DFT results

Within r2SCAN+rVV10, Y-substituted anatase TiO2 with 2 Y on the Ti sublattice and 1 vacancy on the O sublattice per 12 f.u. (lowest arrangement found, stress-free, space group P1, the ideal anatase cell's axes a ≤ b) (remark: this method missed its lab check; the cell is polar, so this may be a frozen ferroelectric's response) is found to have a soft-mode frequency (E ∥ b) of 99 1/cm and a soft-mode fraction of the ionic dielectric constant along c of 0.24. The band of the Si-Si stretch of SiH2 bonded to Cl and Si (mixed with the motion of the slab's own bonds; one mode per cell) at the reacting site after the step SiH2Cl2(g) → SiH2Cl* + Cl* (at an adatom and the nearest rest atom (bare Si and bare Si)) on adsorbate-free Si(111)-2×2 surface with adatoms (1.5 nm² cell) was studied in DFT (PBEsol) (remark: not checked against measurements; the product may have lower forms), where its out-of-plane IR intensity per cell equals 0.3 km/mol. Within LAK on r2SCAN geometries, bismuth-doped Si3Ge (P-4m2) containing 1.9×10²⁰ cm⁻³ of substitutional Bi_Si (0.521% of that sublattice) (ordered alloy, periodic array of neutral dopants, site beside 2 Si and 2 Ge, at the undoped r2SCAN lattice, site symmetry mm2, no spin-orbit coupling) (remark: the same calculation in HSE06 missed its lab check; another form is close in energy, and other methods may prefer it) is found to have a c-axis optical effective mass of the undoped host at the same electron density in the rigid-band approximation of 0.315 m_e and a free-carrier optical mass for light polarized perpendicular to c (rigid-band host, equal electron concentration) of 0.557 m_e. Within HSE06 ΔSCF on r2SCAN geometries, a complex of beryllium on a lattice site and germanium on a lattice site in diamond (C) (charge 0, atom: C with 3 C at 1.51 to 1.53 Å and 1 Ge at 1.84 Å, 1.8 Å from the defect) (remark: such values missed their lab check; one k-point can split like atoms by about 0.3 eV) is found to have a C 1s BE shift vs. pristine crystal of -1.28 eV. Within r2SCAN meta-GGA, a complex of yttrium-site aluminum and the oxygen self-interstitial in cubic O3Y2 (No. 206) (charge +2, on the Y site with 6 O at 2.25 to 2.33 Å, atom: Y with 6 O at 2.19 to 2.69 Å, 3.6 Å from the defect) is found to have a ground-state partial charge on yttrium from Bader analysis of 2.20 e and a change in Y Bader charge relative to the perfect crystal of 0.00 e. Within HISS, W_Ga with added F near the a-HfO2/a-InGaZnO4 interface (2.8 Å into the amorphous InGaZnO4 from interface 1) (remark: one site in one model; not checked against measurements) is found to have an E_bind of F (isolated-atom reference, positive = stable against loss of the atom), same charge +1 with and without the atom of 4.17 eV and a binding energy of F relative to a free F atom (positive if bound), Fermi level at the CBM of amorphous InGaZnO4 of 4.17 eV. the first transition state in the aqueous oxidation of the Si-Si bond of SiH(OH)2-SiH3 (a cluster model of silicon) by H2O2 with NH3 (3 further explicit waters, etchant at 1 mol/L, its parts already together, multistep oxidation; at this point: Si-O forms) was studied in ωB97M-V/SMD//B3LYP-D4, where its Wiberg bond order (WBO) of the silicon–silicon bond to the leaving group equals 0.91, its intrinsic atomic orbital partial charge on the central silicon atom equals 1.24 e, its intrinsic atomic orbital (IAO) charge of the departing silicon equals 0.29 e and its Wiberg bond index of the forming Si–O bond equals 0.18. Within DD-r2SCAN, a beryllium monovacancy in wurtzite BeO (net spin 1 μB at charge -1 and 0 μB at charge -2) (remark: from an extrapolated curve; such barriers missed their lab check, and real ones can be far lower) is found to have a classical barrier for hole capture at charge state -2 (configuration-coordinate diagram) of 1.14 eV. Within rev-vdW-DF2//r2SCAN+rVV10, CF2 adsorbed on GaN(10-10), with one F on each top Ga and one H on each top N (coverage 1.01 per nm², intact) (remark: not checked against measurements; at best metastable, as a reacted form is lower in r2SCAN+rVV10; a bond of the surface opens) is found to have an adsorption energy E_ads (negative = exothermic) of -0.92 eV. Niobium-site rhenium in B-Nb2O5 was studied in DD-RSH-CAM (remark: this charge state isn't settled), where its shortest Re–O bond length, q = -1 equals 1.92 Å, its off-center distance of the Re dopant, charge state -1 equals 0.18 Å, its shortest Re–O bond length, q = -3 equals 1.97 Å and its off-center distance of the Re dopant, charge state -3 equals 0.35 Å. Within HSE06 hybrid DFT, Co on Y's site in rhombohedral YOF (R-3m) (remark: a charge may not be stable; the carriers may be the host's own; a further charge may be stable; this method missed its lab check) is found to have a lowest stable net charge of -3 e. Within TASK, an O vacancy with added 2 H near the interface of amorphous Al2O3 on SnO(001) (2.7 Å into the SnO from interface 1) (remark: one site in one model; shallow levels aren't counted; the passivant doesn't stay bonded at the defect; includes a wider rearrangement of the stack) is found to have a thermodynamically stable charge state for E_F at the SnO valence band maximum of 3 e and a stable defect charge state at E_F = E_C of SnO of 2 e.